{"formula": "Tl2MgF4", "sg": "I4/mmm, No. 139", "xc": "HSEsol", "remark": "without LO-TO splitting", "highest-frequency Γ mode without LO–TO splitting [cm-1]": 465}